Calculated properties

- gas-phase reaction RuI3 → RuI2 + I: a collision-limit estimate on PBE0-D3(BJ) (remark: not checked against measurements; spin-orbit coupling is treated only roughly) upper limit of log10 k∞ (k∞ in s⁻¹) at 200 °C -2.9, upper limit of log10 k∞ (k∞ in s⁻¹) at 300 °C 0.3, upper limit of log10 k∞ (k∞ in s⁻¹) at 400 °C 2.5